Simulation summary

Calculations on SnTiMoSe<sub>6</sub> (space group P3m1) with rVV10 yield an electronic density of states near the Fermi level (within about 0.2 eV) of 0.331 states/eV per atom.
With optPBE-vdW, we obtain for NbMo<sub>2</sub>Pt<sub>2</sub>Al<sub>4</sub> (space group C222) (P = 4 GPa) an electronic density of states near the Fermi level (within about 0.2 eV) of 0.780 states/eV per atom.
With revTPSS, we obtain for Sr2IrPt (space group R3m) an electronic density of states near the Fermi level (within about 0.2 eV) of 0.839 states/eV per atom and a mean carrier speed at the Fermi energy of 2.928 10⁵ m/s.
Calculations on Rb<sub>3</sub>RhO<sub>4</sub> (space group I4/mmm) (-3% [100] uniaxial strain) with PBEsol+SOC yield an electronic density of states near the Fermi level (within about 0.2 eV) of 0.547 states/eV per atom, a largest local spin magnetic moment μ<sub>spin</sub> of 0.882 μB and a maximum on-site orbital magnetic moment (absolute value) of 0.008 μB.
Calculations on ordered AlZrSe<sub>1.5</sub>S<sub>1.5</sub> (space group Pm) with GGA-PBEsol yield an electronic density of states near the Fermi level (within about 0.2 eV) of 0.319 states/eV per atom, an isotropic shear modulus μ (Hill approximation) of 36.34 GPa, an aggregate Young's modulus Y (VRH) of 89.38 GPa, a ν<sub>VRH</sub> of 0.230, a polycrystalline longitudinal elastic wave velocity v<sub>l</sub> of 4.726 km s⁻¹ and a shear sound speed (polycrystalline) of 2.800 km s⁻¹.
Calculations on Ag<sub>3</sub>Co<sub>3</sub>Al (space group R3m) (FM state) with r²SCAN yield an electronic density of states near the Fermi level (within about 0.2 eV) of 0.588 states/eV per atom, a near-E<sub>F</sub> spin polarization of -52.03 % and a largest local spin magnetic moment μ<sub>spin</sub> of 2.057 μB.
With GGA-PBEsol, we obtain for Mn4NiAl5 (space group P4/mmm) (-1% biaxial strain in the (100) plane) an electronic density of states near the Fermi level (within about 0.2 eV) of 0.511 states/eV per atom, a near-E<sub>F</sub> spin polarization of -32.27 %, a largest local spin magnetic moment μ<sub>spin</sub> of 2.194 μB, a strain-induced change in total energy of 2.117 meV/atom and an average of the two in-plane principal stresses (tension taken as positive) of -2.863 GPa.
With vdW-DF-cx, we obtain for MgCuSSe (space group R3m) an electronic density of states near the Fermi level (within about 0.2 eV) of 0.628 states/eV per atom.
Calculations on Rh<sub>8</sub>Cu (space group I4/mmm) with r2SCAN+rVV10 yield an electronic density of states near the Fermi level (within about 0.2 eV) of 1.618 states/eV per atom.
Calculations on BaSrNi6 (space group R-3m) with MS1 yield an electronic density of states near the Fermi level (within about 0.2 eV) of 0.820 states/eV per atom.
With BLYP, we obtain for W<sub>2</sub>Ru<sub>7</sub>Co (space group P3m1) an electronic density of states near the Fermi level (within about 0.2 eV) of 0.911 states/eV per atom, a near-E<sub>F</sub> spin polarization of -2.83 % and a largest local spin magnetic moment μ<sub>spin</sub> of 0.581 μB.
With WC, we obtain for AuPb (space group P2<sub>1</sub>/m) (at the lattice parameters of AuSn) (remark: doubtful: it relaxed to a cell whose proportions differ from the given one's by over 8%) an electronic density of states near the Fermi level (within about 0.2 eV) of 0.379 states/eV per atom and a mean carrier speed at the Fermi energy of 9.136 10⁵ m/s.
Calculations on Sc3PtMn2 (space group P4/mmm) with HSE06 yield an electronic density of states near the Fermi level (within about 0.2 eV) of 0.550 states/eV per atom, a near-E<sub>F</sub> spin polarization of -8.47 %, an isotropic shear modulus μ (Hill approximation) of 47.29 GPa, an aggregate Young's modulus Y (VRH) of 119.2 GPa, a c<sub>11</sub> of 139.2 GPa and a c<sub>12</sub> of 65.65 GPa.
Calculations on Ca<sub>2</sub>NbO<sub>4</sub> (space group I4/mmm) with SCAN+rVV10 yield an electronic density of states near the Fermi level (within about 0.2 eV) of 0.382 states/eV per atom.
With GGA-PBEsol, we obtain for LiVNO (space group Pmmn) an electronic density of states near the Fermi level (within about 0.2 eV) of 0.349 states/eV per atom, an isotropic shear modulus μ (Hill approximation) of 131.9 GPa, an aggregate Young's modulus Y (VRH) of 316.2 GPa, a ν<sub>VRH</sub> of 0.199, a polycrystalline longitudinal elastic wave velocity v<sub>l</sub> of 8.898 km s⁻¹ and a shear sound speed (polycrystalline) of 5.456 km s⁻¹.
With mTASK, we obtain for Ti<sub>5</sub>Ta (space group P-62m) (+2.4% strain along the [0001] axis, no transverse cell relaxation) an electronic density of states near the Fermi level (within about 0.2 eV) of 1.220 states/eV per atom.
Calculations on ordered Cs<sub>0.5</sub>K<sub>0.5</sub>AlPb (space group P4mm) (at the lattice parameters of CsKIn<sub>2</sub>Pb<sub>2</sub>) with HSE06 yield an electronic density of states near the Fermi level (within about 0.2 eV) of 0.260 states/eV per atom.
Calculations on Pd2Ni2GeTi (space group P4mm) with BEEF-vdW yield an electronic density of states near the Fermi level (within about 0.2 eV) of 0.462 states/eV per atom.
Calculations on Fe<sub>6</sub>ZnGe (space group P4/mmm) with GGA-PBEsol yield an electronic density of states near the Fermi level (within about 0.2 eV) of 0.558 states/eV per atom, a near-E<sub>F</sub> spin polarization of -0.49 % and a largest local spin magnetic moment μ<sub>spin</sub> of 2.425 μB.
With r²SCAN, we obtain for Cu<sub>3</sub>ZnTe<sub>4</sub> (space group P-43m) an electronic density of states near the Fermi level (within about 0.2 eV) of 0.567 states/eV per atom.
With HISS, we obtain for CsCl-type RuAl ([001], [110] shear strain component = +1.5%) an electronic density of states near the Fermi level (within about 0.2 eV) of 0.551 states/eV per atom, a mean carrier speed at the Fermi energy of 7.190 10⁵ m/s, a strain-induced change in total energy of 1.349 meV/atom and a stress in shear of 2.134 GPa.
Calculations on NiAuAl<sub>4</sub> (space group P3m1) (at the lattice parameters of NiCuAl<sub>4</sub>) with MS-B86bl (remark: doubtful) yield an electronic density of states near the Fermi level (within about 0.2 eV) of 0.308 states/eV per atom.
With r²SCAN, we obtain for Hf<sub>2</sub>PdSi<sub>2</sub> (space group C2/m) an electronic density of states near the Fermi level (within about 0.2 eV) of 0.371 states/eV per atom.
With TASK, we obtain for NaGaBi (space group C2/m) ([100], [010] shear strain component = +1.2%) an electronic density of states near the Fermi level (within about 0.2 eV) of 0.022 states/eV per atom.